Simulation summary

Calculations on BaMg<sub>4</sub>Si<sub>3</sub> [P4/mmm] with DFT-r2SCAN yield a crystal density of 2.90 g cm⁻³, an energy above the lowest-energy combination of other phases of -11 meV per atom, a cohesive energy per atom of 3.20 eV per atom and a N(E<sub>F</sub>) of 0.11 per eV per atom. With DFT-r2SCAN, we obtain for α-N<sub>2</sub>SZr<sub>2</sub> a crystal density of 5.52 g cm⁻³, an energy above the lowest-energy combination of other phases of 11 meV per atom and a cohesive energy per atom of 6.75 eV per atom. With DFT-r2SCAN, we obtain for H<sub>4</sub>HfV<sub>2</sub> [I4<sub>1</sub>/a] a crystal density of 8.33 g cm⁻³, a cohesive energy per atom of 3.93 eV per atom and a N(E<sub>F</sub>) of 0.44 per eV per atom. Calculations on LiIrF5 [C2/c] with DFT-r2SCAN yield a crystal density of 5.41 g cm⁻³, an energy above the lowest-energy combination of other phases of 18 meV per atom and a cohesive energy per atom of 3.97 eV per atom. With DFT-r2SCAN, we obtain for ZrTiAl [P63/mmc] a crystal density of 4.96 g cm⁻³, an energy above the lowest-energy combination of other phases of 35 meV per atom, a cohesive energy per atom of 5.02 eV per atom and a N(E<sub>F</sub>) of 0.93 per eV per atom. In experiments on Cu(IO3)2 (phase not stated), the density is 5.241 g/cm³ (monoclinic). With r2SCAN+rVV10, we obtain for Cu(IO<sub>3</sub>)<sub>2</sub> (cupric iodate) [P2<sub>1</sub>/m] a crystal density of 5.43 g cm⁻³, an energy above the lowest-energy combination of other phases of -52 meV per atom and a cohesive energy per atom of 3.14 eV per atom. With r2SCAN+U, we obtain for Mg<sub>4</sub>Mo<sub>2</sub>O<sub>9</sub> [C2/c] a crystal density of 4.51 g cm⁻³ and an energy above the lowest-energy combination of other phases of 41 meV per atom. In the lab, As3Ca3Ga (Pnma) shows a density of 4.02 g/cm³ (orthorhombic, calculated from X-ray cell). Calculations on As<sub>3</sub>Ca<sub>3</sub>Ga [Pnma] with DFT-r2SCAN yield a crystal density of 4.02 g cm⁻³, an energy above the lowest-energy combination of other phases of -22 meV per atom and a cohesive energy per atom of 3.73 eV per atom. Calculations on Lu<sub>3</sub>Os<sub>4</sub>Si<sub>13</sub> [Pm-3n] with DFT-r2SCAN yield a crystal density of 8.27 g cm⁻³, an energy above the lowest-energy combination of other phases of 113 meV per atom, a cohesive energy per atom of 5.74 eV per atom and a N(E<sub>F</sub>) of 0.25 per eV per atom. With DFT-r2SCAN, we obtain for Sc3ZnN [Imma] a crystal density of 4.25 g cm⁻³, an energy above the lowest-energy combination of other phases of -54 meV per atom, a cohesive energy per atom of 4.78 eV per atom and a N(E<sub>F</sub>) of 0.11 per eV per atom. Calculations on Nb5S4 [I4/m] with DFT-r2SCAN yield a crystal density of 6.33 g cm⁻³, an energy above the lowest-energy combination of other phases of 12 meV per atom, a cohesive energy per atom of 5.91 eV per atom and a N(E<sub>F</sub>) of 0.53 per eV per atom. Calculations on Bi<sub>10</sub>Se<sub>3</sub> [R-3m] with r2SCAN+rVV10 yield a crystal density of 9.02 g cm⁻³, an energy above the lowest-energy combination of other phases of 8 meV per atom, a cohesive energy per atom of 2.72 eV per atom and a N(E<sub>F</sub>) of 0.07 per eV per atom. Calculations on V2MnGa [Immm] (no spin) with DFT-r2SCAN yield a crystal density of 7.48 g cm⁻³, a cohesive energy per atom of 3.98 eV per atom and a N(E<sub>F</sub>) of 0.78 per eV per atom. Measurements on MoS2 (P63/mmc) find a density of 5.05 g/cm³ (molybdenite) and a cohesive energy of 5.18 eV per atom. Calculations on 2H-molybdenum(IV) sulfide [P6<sub>3</sub>/mmc] with r2SCAN+rVV10 yield a crystal density of 4.86 g cm⁻³, an energy above the lowest-energy combination of other phases of 5 meV per atom and a cohesive energy per atom of 5.04 eV per atom. Measurements on TiSi2 (Cmcm) find a density of 3.85 g/cm³ (C49, X-ray). Calculations on C49 titanium disilicide [Cmcm] with revTPSS yield a crystal density of 4.15 g cm⁻³ and a N(E<sub>F</sub>) of 0.26 per eV per atom. When Sb2Te3 (R-3m) is measured, the density is 6.47 g/cm³ (trigonal) and the cohesive energy is 2.53 eV per atom (heats of formation). With r2SCAN+rVV10, we obtain for rhombohedral antimony tritelluride [R-3m] a crystal density of 6.33 g cm⁻³ and a cohesive energy per atom of 2.75 eV per atom. Calculations on Pb<sub>3</sub>SiTe<sub>4</sub> [Pm-3m] with r2SCAN+rVV10 yield a crystal density of 7.49 g cm⁻³, an energy above the lowest-energy combination of other phases of 171 meV per atom and a cohesive energy per atom of 3.23 eV per atom. When AsCu3S4 (enargite, Pmn21) is measured, the density is 4.45 g/cm³ (specific gravity). Calculations on AsCu<sub>3</sub>S<sub>4</sub> [P-43m] with DFT-r2SCAN yield a crystal density of 4.50 g cm⁻³, an energy above the lowest-energy combination of other phases of 37 meV per atom, a cohesive energy per atom of 3.57 eV per atom and a N(E<sub>F</sub>) of 0.24 per eV per atom. In experiments on Y2Si2O7 (C2/m), the density is 4.05 g/cm³ (keiviite, monoclinic, thortveitite group). With r2SCAN+rVV10, we obtain for beta-Y2Si2O7 [C2/m] a crystal density of 4.04 g cm⁻³, an energy above the lowest-energy combination of other phases of -23 meV per atom and a cohesive energy per atom of 7.03 eV per atom. With rev-vdW-DF2, we obtain for BiScSe<sub>3</sub> [P2<sub>1</sub>/m] a crystal density of 5.96 g cm⁻³ and an energy above the lowest-energy combination of other phases of 39 meV per atom. In the lab, P (P-1) shows a density of 1.88 g/cm³ (white, β). In the lab, P (phase not stated) shows a cohesive energy of 315 kJ/mol, or 3.26 eV per atom (atomisation enthalpy). With r2SCAN+rVV10, we obtain for beta-white elemental phosphorus a crystal density of 1.97 g cm⁻³, an energy above the lowest-energy combination of other phases of 173 meV per atom and a cohesive energy per atom of 3.38 eV per atom. With r2SCAN+rVV10, we obtain for Ag<sub>2</sub>HgSSnTe<sub>3</sub> [Cm] a crystal density of 6.44 g cm⁻³, an energy above the lowest-energy combination of other phases of 46 meV per atom and a cohesive energy per atom of 2.81 eV per atom. Calculations on Mg<sub>2</sub>SSe [P-4m2] with r2SCAN+rVV10 yield a crystal density of 2.74 g cm⁻³, an energy above the lowest-energy combination of other phases of 48 meV per atom and a cohesive energy per atom of 3.89 eV per atom. Calculations on CoGa<sub>4</sub>Th [Cmcm] with DFT-r2SCAN yield a crystal density of 8.94 g cm⁻³, an energy above the lowest-energy combination of other phases of 9 meV per atom, a cohesive energy per atom of 4.13 eV per atom and a N(E<sub>F</sub>) of 0.40 per eV per atom.